* Ga5NiLu3 (P-62m, No. 189): LDA density of states within about 0.2 eV of the Fermi energy 0.278 states/eV per atom
* VNaSe2 (R-3m, No. 166): LDA density of states within about 0.2 eV of the Fermi energy 1.122 states/eV per atom, mean Fermi velocity ⟨vF⟩ 0.872 10⁵ m/s, spin polarization near the Fermi level 99.98 %, maximum local spin moment 1.843 μB